Simulation summary

Compound & Symmetry & System & Functional & Result \\
\hline
orthorhombic Pd4Mg & Cmmm, no. 65 & (151) surface plane & RPBE & energy of hydrogen adsorption with the revised Perdew–Burke–Ernzerhof (RPBE) functional -0.46 eV; energy of oxygen adsorption with the revised Perdew–Burke–Ernzerhof (RPBE) functional 1.10 eV; hydrogen adsorption energy minus oxygen adsorption energy calculated with the RPBE functional -1.56 eV \\
tetragonal AgReTaTi & P4/nmm, no. 129 & - & DFT-r2SCAN & heat of formation -0.10 eV/atom \\